Within DFT-HSE06, lutetium replacing hafnium neighboring lutetium replacing hafnium in monoclinic hafnium oxide (space group P2₁/c) (charge -1, spin 1/2, about C1 symmetry, nucleus: O with 2 Hf at 2.00 to 2.12 Å and 1 Lu at 2.15 Å, 2.85 Å from the atom with the most spin) (remark: this charge is never the stable one) is found to have an isotropic ¹⁷O hyperfine coupling a of -8.07 MHz, an axial ¹⁷O hyperfine coupling b (A∥ = a + 2b) of -6.24 MHz, a quadrupole coupling eQVzz/h of ¹⁷O of -1.15 MHz, a field-gradient asymmetry η of 0.44, a net spin on the atom (in its Voronoi cell) of 0.034 electrons and a net s spin on the atom (in its PAW sphere) of 0.001 electrons.